{"formula": "Mg3Ga", "sg": "Pm-3m", "xc": "optB88-vdW", "density of states within about 0.2 eV of the Fermi level [states/eV per atom]": 0.389, "mean Fermi velocity [10⁵ m/s]": 10.45}
{"formula": "WRuCoNi", "sg": "Pmmm", "case": "+1% biaxial strain in the (001) plane", "xc": "OFR2", "density of states within about 0.2 eV of the Fermi level [states/eV per atom]": 0.638, "mean Fermi velocity [10⁵ m/s]": 3.157, "spin polarisation near the Fermi level [%]": -8.88, "largest spin moment on one atom [μB]": 0.794}